Calculated properties

CdCu₃O₄ [P3m1] / PET-OMat-S (machine-learned potential) / Hill shear modulus: 12.28 GPa / Young's modulus E in the Hill approximation: 35.58 GPa / second-order elastic constant C11: 133.0 GPa / second-order elastic constant C12: 101.7 GPa / second-order elastic constant C13: 99.64 GPa / second-order elastic constant C33: 190.8 GPa
AlBi₂FeO₆ [R3] / PET-OMat-S (machine-learned potential) / Hill shear modulus: 55.77 GPa / Young's modulus E in the Hill approximation: 144.2 GPa / second-order elastic constant C11: 244.0 GPa / second-order elastic constant C12: 115.8 GPa / second-order elastic constant C13: 46.10 GPa / second-order elastic constant C33: 174.4 GPa
CdZnSSe [P3m1] / Stillinger-Weber (force field) / Hill shear modulus: 37.61 GPa / Young's modulus E in the Hill approximation: 95.20 GPa / second-order elastic constant C11: 118.8 GPa / second-order elastic constant C12: 41.91 GPa / second-order elastic constant C13: 39.78 GPa / second-order elastic constant C33: 128.6 GPa
SrCaO₂ [R-3m] / SevenNet-l3i5 (machine-learned potential) / Hill shear modulus: 58.79 GPa / Young's modulus E in the Hill approximation: 144.9 GPa / second-order elastic constant C11: 165.3 GPa / second-order elastic constant C12: 52.44 GPa / second-order elastic constant C13: 51.41 GPa / second-order elastic constant C33: 170.7 GPa
V₂WNb₂C₅ [R-3m] / PET-OMAD-S (machine-learned potential) / Hill shear modulus: 151.5 GPa / Young's modulus E in the Hill approximation: 388.7 GPa / second-order elastic constant C11: 493.5 GPa / second-order elastic constant C12: 182.8 GPa / second-order elastic constant C13: 220.4 GPa / second-order elastic constant C33: 453.0 GPa
Ta2WMoP4 [Pmm2] / PET-OMAD-S (machine-learned potential) / Hill shear modulus: 114.3 GPa / Young's modulus E in the Hill approximation: 290.9 GPa / Poisson's ratio from the Hill-averaged bulk and shear moduli: 0.273 / speed of sound (longitudinal, polycrystalline): 5.827 km s⁻¹ / transverse acoustic velocity vT in polycrystalline form: 3.257 km s⁻¹ / Debye characteristic temperature from elastic data: 440.2 K
FeCo₉ [P-6m2] / MEAM (force field) / Hill shear modulus: 82.36 GPa / Young's modulus E in the Hill approximation: 216.9 GPa / second-order elastic constant C11: 315.3 GPa / second-order elastic constant C12: 144.4 GPa / second-order elastic constant C13: 127.7 GPa / second-order elastic constant C33: 350.0 GPa
TiMoN [P2₁/c] / PET-OMAD-S (machine-learned potential) / Hill shear modulus: 90.72 GPa / Young's modulus E in the Hill approximation: 238.4 GPa / highest zone-center phonon frequency of the computed cell: 648.9 1/cm / energy per atom referenced to the Imma atomic arrangement: -18.61 meV atom⁻¹ / Poisson's ratio from the Hill-averaged bulk and shear moduli: 0.314 / speed of sound (longitudinal, polycrystalline): 6.746 km s⁻¹
BiSbSe₃ [R3m] / PBE+D3(BJ) / Hill shear modulus: 25.58 GPa / Young's modulus E in the Hill approximation: 63.48 GPa / second-order elastic constant C11: 90.01 GPa / second-order elastic constant C12: 24.89 GPa / second-order elastic constant C13: 25.94 GPa / second-order elastic constant C33: 48.64 GPa
Na₂LiSbO₄ [P-6m2] / SevenNet-0 (machine-learned potential) / Hill shear modulus: 12.53 GPa / Young's modulus E in the Hill approximation: 34.89 GPa / second-order elastic constant C11: 98.79 GPa / second-order elastic constant C12: 93.49 GPa / second-order elastic constant C13: 27.09 GPa / second-order elastic constant C33: 54.64 GPa
LiSr₃NbO₆ [R-3c] / r²SCAN+D3(BJ) / Hill shear modulus: 53.59 GPa / Young's modulus E in the Hill approximation: 137.3 GPa / second-order elastic constant C11: 193.7 GPa / second-order elastic constant C12: 84.10 GPa / second-order elastic constant C13: 49.94 GPa
FePdNi₂ [Pmm2] / PET-OMat-S (machine-learned potential) / Hill shear modulus: 80.73 GPa / Young's modulus E in the Hill approximation: 202.4 GPa / Poisson's ratio from the Hill-averaged bulk and shear moduli: 0.253 / speed of sound (longitudinal, polycrystalline): 5.081 km s⁻¹ / transverse acoustic velocity vT in polycrystalline form: 2.920 km s⁻¹ / Debye characteristic temperature from elastic data: 418.7 K